Calculated properties

P at the Σ11 (113)[1-10] symmetric tilt grain boundary in fcc Rh, substituting for Rh 1.3 Å from the boundary plane, one solute atom per 0.84 nm² by r²SCAN (remark: this method missed its lab check) → solute binding energy relative to a substitutional site in bulk Rh, negative if bound -0.68 eV